Simulation summary

Compound & Space group & Case & Method & Ionization potential (IP) [eV] \\
\hline
PbCdOCl2 & P21/c & (010) surface, 18.1 Å film & GGA-PBEsol & 6.9 \\